First-principles data

| Formula | Space group | Case | Theory | Remark | Result |
|---|---|---|---|---|---|
| the reaction SiBr4* → SiBr3* + Br* on Si-terminated TiSi(210) (axes b < c < a) | - | - | harmonic transition-state theory on optB88-vdW//rev-vdW-DF2 | the same calculation in rev-vdW-DF2 missed its lab check on barriers; the saddle is mainly another motion than the bond's breaking | log10(k1/s⁻¹), forward step, T = 200 °C 10.8; log10(k1/s⁻¹), forward step, T = 300 °C 11.1; log10(k1/s⁻¹), forward step, T = 400 °C 11.3; 300 °C reverse rate constant per site at unit coverages, log10(k/s⁻¹) -7.0; reactive sticking coefficient at 300 °C (log10) 0.0 |
| cubic diamond (C) | - | interstitial aluminum (Al_{i}), q = -1, no scattering by free electrons or holes | HSE06 (partly with r²SCAN force constants) + T-matrix and Boltzmann transport | the same calculation in r2SCAN missed its lab check on dopants that give free carriers; rough, as it's largely extrapolated to long waves; from a small supercell, whose images affect the defect strongly | lattice part of the thermal conductivity at 300 K with 1 × 10²¹ defects per cm³ 203 W/m·K |
| the gas-phase dissociative ionization e⁻ + Mg(OH)(OiPr) → Mg(OH)⁺ + OiPr + 2 e⁻ | - | - | PBE0-D3(BJ)//ωB97X-D3(BJ) | not checked against measurements | thermochemical onset at 0 K 11.37 eV |
| diamond-cubic Ge | Fd-3m | interstitial B | G₀W₀@r²SCAN + r²SCAN relaxation energies | an unsure finite-size correction; a lower state may be missing; the guest may have taken a host atom's site; spin-orbit coupling matters here, and is left out; a charge may not be stable; not converged with the cell's size; not checked against measurements | (1+/0) thermodynamic transition level above the valence band edge 0.55 eV |
| clean (100) surface of CaO | - | reaction Ca* + 2 H(Me2amd)(g) → Ca vacancy holding 2 H + Ca(Me2amd)2(g) (Me2amd = N,N'-dimethylacetamidinate) at a top Ca atom (originally bonded to 5 O), simulation cell with a 1.37 nm² cross-section parallel to the surface | RPBE//r²SCAN+rVV10 | r2SCAN+rVV10 missed its lab check on which materials etch | overall energy of reaction per atom etched 0.97 eV |
| AlN(0001), with three F for every four top Al atoms | - | surface Al atom (bonded to 3 N, and to C of the adsorbate; 1.7 Å below the adsorbate-free surface's top heavy atom) beside reacted AlMe2Cl (split into C2H6Al (on Al and F) and Cl (on Al)), coverage 1.00 per nm² | r²SCAN ΔSCF on r²SCAN+rVV10 geometries | its lab check passed, but had no case like this; the slab has an unscreened polarization field; the slab's own field lowers the top's lines by roughly 0.55 eV against the substrate's; other products may be lower | Al 2p3/2 binding energy shift relative to the substrate peak 0.04 eV; ΔBE_initial(Al 2p3/2) vs. substrate peak -0.03 eV |
| gas-phase reaction RhI3 + H2 → RhHI2 + HI | - | - | ωB97M(2)//PBE0-D3(BJ) | not checked against measurements; a ground state's spin is unsure | ΔH_rxn at 298 K 63.5 kJ mol⁻¹ |
| the second transition state in the aqueous cleavage of the Si-O bond of Si(OH)3-OSi(OH)3 (a cluster model of SiO2) by F⁻ | - | 3 further explicit waters, etchant at 1 mol/L, associative path; at this point: Si-O breaks | B3LYP-D4/C-PCM | - | Si–O distance to the leaving group 2.353 angstrom; magnitude of the imaginary wavenumber 125 1/cm |
| hexagonal close-packed Ru | - | substitutional germanium (GeRu) | r2SCAN | the same calculation in PBEsol missed its lab check | P_min, lowest principal value of the elastic dipole tensor Pij (P > 0 for expansion) 0.9 eV; intermediate eigenvalue of the elastic dipole tensor (positive for lattice expansion) 0.9 eV; largest principal value of the elastic dipole tensor (positive for lattice expansion) 3.9 eV |
| bare Ru(0001) against SiOCH (modelled by methylated amorphous SiO2 with 2.8 Si-CH3 and 1.4 OH per nm²) | - | initial uptake of bis(ethylcyclopentadienyl)ruthenium after the inhibitor aniline (100 Pa; a full layer wherever it stays), P_prec = 10 Pa | transition-state theory on rev-vdW-DF2//r²SCAN+rVV10 (no better than guessing on published processes) | this method missed its lab check on sticking probabilities; first steps on ideal surfaces, not a film's selectivity; one patch of a glass that a learned potential made; the slab may have a lower form; this approach missed its lab check on selectivity; uptake on Ru(0001) may be too high; uptake on SiOCH is rough | base-10 logarithm of the uptake rate on Ru(0001) relative to SiOCH at 250 °C 17.7; base-10 logarithm of the uptake rate on Ru(0001) relative to SiOCH at 350 °C 14.9 |
| SiO2 | - | lattice O atom given an initial recoil energy, α-quartz type, PKA coordinated by 2 Si, 180-atom supercell, 0 K, recoil direction [1 -0.75 -0.25 0.2], 66° from the direction to a bonded neighbor, impact parameter 1.4 Å with the O atom 3.0 Å ahead | r²SCAN molecular dynamics | - | maximum excursion d_max of the primary knock-on atom (PKA) following a recoil of 11.9 eV 1.94 angstrom; maximum excursion d_max of the primary knock-on atom (PKA) following a recoil of 14.3 eV 2.26 angstrom |
| aq. reaction producing NH3 + Ga(OH)3(H2O) from H2O + Ga(OH)2(NH2)(H2O) | - | 1 M undissociated species in pure water, implicit solvent only | PBE0-D3(BJ)/SMD//B3LYP-D4 | checked against only a few measurements | ΔrG(25 °C) 43.1 kJ mol⁻¹ |
| TaSi2 | P6222 | vacancy-assisted platinum migration, substitutional on the Ta site, paired with V_Ta | RPBE on r²SCAN geometries | not checked against measurements | solute–vacancy binding enthalpy at 0 K (positive when the pair is bound) 0.30 eV |
| aqueous conversion of [Al(HP2O7)(OH)(H2O)3]⁻ (octahedral, singlet, ligand bound by 2 phosphoryl O, protonated at phosphoryl O) to [Al(H2P2O7)(OH)2(H2O)2]⁻ (octahedral, singlet, ligand bound by 2 phosphoryl O, protonated at phosphoryl O ×2) | - | balanced by liquid water; ligand, in any protonation state: pyrophosphate | ωB97M-V/SMD//B3LYP-D4 with no outer waters | not checked against measurements | standard free energy change ΔG° at 25 °C 7.5 kJ mol⁻¹ |
| a-InGaZnO4 (low density, 5.24 g/cc) | - | O atom (bonded to 2 In and 1 Ga; to 3 In and 1 Ga without the defect; 1.62 Å from the defect) at an O vacancy holding two H (charge +2; as one H on metal and a hydroxyl; the missing O was bonded to 2 Ga and 1 Zn; nearest metals Ga at 1.9 Å, Ga at 1.9 Å, Zn at 2.6 Å, In at 3.6 Å and Ga at 3.8 Å) | r2SCAN | not checked against measurements; a learned potential made the glass; without the cell's charged background, about 0.2 eV higher per unit of positive charge; with the core hole its sign may differ | O 1s BE shift (initial state only) vs. mean O BE of the defect-free film -0.24 eV; initial-state oxygen 1s core-electron binding energy minus that of the same atom without the defect -0.21 eV |
| CF2/In0.5Ga0.5As(110), clean surface | - | molecular adsorption, coverage 0.69 nm⁻² | r²SCAN+rVV10 | the alloy is an ordered stand-in; a bond of the surface opens | E_def,surf 1.29 eV; adsorbate contribution to the deformation energy 0.24 eV; ΔE_int of the deformed adsorbate and slab -3.03 eV; Ec^nl contribution to E_ads -0.17 eV; ΔE_ZPE on adsorption 0.07 eV; highest adsorbate harmonic frequency 1029 1/cm |
| a free-standing (001) film of 6 cation layers cut from θ (C2/m) Al2O3 | - | indexed on a 11.8 × 2.9 × 5.6 Å cell, 2×1 cell, with 2 H2O taken up on each face per 34 Å² cell | r²SCAN+rVV10 | the same calculation in HSE06 missed its lab check; sensitive to the arrangement of H; the k-mesh can miss a band edge | ionisation energy I from bulk Ev (mean of top and bottom faces) 6.94 eV |
| gaseous Mo(NCMe)2⁻ | - | quartet, anion of: bis(acetonitrile)molybdenum | ωB97X-D3(BJ) | - | distance from central Mo to ligand N 2.019 angstrom; N-Mo-N bond angle 177 deg |
| bare TiN(100) | - | reaction [C2H3O2]* + Mo(C6H6)2 → [C2H3O2]Mo(C6H6)* + C6H6 at a full inhibitor layer of acetic acid (bound by AcOH → C2H3O2* + ½ H2; 5.6 per nm²), less one molecule per cell,, 1.78 nm² cell, gas at 10 Pa | transition-state theory on r²SCAN+rVV10 | not checked against measurements; its electronic state is in doubt; with estimated vibrations | Arrhenius activation energy for desorption of the gaseous product at 250 °C 0.33 eV; log10 of the pre-exponential factor for product desorption in s⁻¹ at 250 °C 15.9; lg(k_des/s⁻¹) for gaseous product desorption, T = 250 °C 12.7 |
| a-InGaO (In:Ga = 3:1) | - | O atom (bonded to 4 In at 2.14 to 2.40 Å), melt-quench model no. 4, without defects | LAK on r²SCAN geometries | such values missed their lab check; a learned potential made the glass | ¹⁷O NMR quadrupolar coupling parameter C_Q 3.17 MHz |
| CpTiCl3* + Al(CH3)2Cl* → CpTiCl2* + Al(CH3)2Cl2* on the Al-terminated Al3Ti(110) surface | - | - | harmonic transition-state theory on RPBE//rev-vdW-DF2 | an adsorbate has partly split; only an estimate, as no saddle converged | log10 of the forward rate constant in s⁻¹ at 200 °C, per site at unit coverages 8.0; log10 of the forward rate constant in s⁻¹ at 300 °C, per site at unit coverages 8.5; log10 of the forward rate constant in s⁻¹ at 400 °C, per site at unit coverages 8.8 |
| H at the asymmetric 52.2° grain boundary (3 -4 0)/(2 -11 10) (Σ75) in fcc Cu | - | lowest arrangement found, 2.09 solute atoms per nm² | r²SCAN + Landauer transport | this method missed its lab check on pure metals' clean boundaries; the solute changed the boundary's structure; may depend on the cell's size; may not be converged | additional specific resistance due to the solute 0.026 fΩ m²; RA product 0.222 fΩ m²; electron reflection coefficient R (mean) 20.6 %; Landauer–Büttiker conductance per unit area 0.9272 ×10¹⁵ S/m² |
| a free-standing (010) film of 4 cation layers cut from non-polar orthorhombic (Pbcn) HfO2 | - | indexed on a 4.9 × 5.7 × 5.2 Å cell, bare | one-shot HSE06 on r²SCAN+rVV10 orbitals and geometries | not checked against measurements; the k-mesh can miss a band edge | EA (bulk band edge, mean of both faces) 2.03 eV |
| chlorine-modified In2O3(111) (bixbyite, bare starting surface, 1.7 substitutions/nm², each replacing one O with 2 Cl) | - | simulation cell with a 1.78 nm² cross-section parallel to the surface | r²SCAN+rVV10 | - | average Bader charge on added Cl atoms coordinated to 2 In -0.66 e; mean bonded Cl-In interatomic distance, added Cl attached to 2 In 2.644 angstrom |